Computed values

Formula	Case	Theory	Remark	¹⁷O quadrupole coupling constant (C_Q) [MHz]
underdense amorphous InGaZnO$_{4}$ of density 5.24 g/cm³	O atom (bonded to 2 In and 2 Zn; 3.02 Å from the defect) at an O vacancy holding one H (charge +1; as H on metal; the missing O was bonded to 2 In and 1 Zn; nearest metals In at 2.0 Å, In at 2.1 Å, Zn at 2.2 Å, Zn at 3.1 Å and Ga at 3.2 Å)	HSE06 on r²SCAN geometries	such values missed their lab check; a learned potential made the glass; the sign means little, as η is near 1	-4.28